Calculated properties

DFT (r2SCAN) predicts that GdIn₇Se₁₉S (P2₁) has an average volume per atom of 30.5 A^3/atom.

HSEsol gives Cs₂MgGeTe₂S₂ (P4̄2₁m) a computed min. direct gap of 2.41 eV, a computed band gap with SOC of 2.17 eV, a density ρ of 4.30 g/cc and an energy relative to the most stable decomposition products of 96 meV/atom.